Calculations on substrate-free 1L 2H-WSe₂ containing an intralayer Ru interstitial with r²SCAN+rVV10 (remark: the same atoms are lower as another defect; not checked against measurements) yield a binding energy of the free neutral atom to the sheet (positive if bound) of 1.88 eV. Calculations on an O atom (neighbours Zn at 1.91 Å (which has 4 O), Zn at 1.98 Å (5 O), In at 2.06 Å (3 O); 1.89 Å from the defect) at an O vacancy with one H 4.2 Å away (charge -1; as H on metal; the missing O was bonded to 2 In and 2 Zn; the metals nearest to the vacant site are In at 1.6 Å, Zn at 2.0 Å, Zn at 2.5 Å, In at 3.1 Å and Zn at 3.3 Å) in amorphous In-Zn-O with In:Zn = 1:2 with HSE06 ΔSCF on r²SCAN geometries (remark: not checked against measurements; a learned potential made the glass; it may ionize in a larger cell; metals trap two of the electrons, and in HSE06 such forms are almost never as stable as charge +1; without the cell's charged background, about 0.2 eV higher per unit of positive charge) yield an O 1s XPS binding energy shift vs. the mean over O atoms in the defect-free film of -1.08 eV.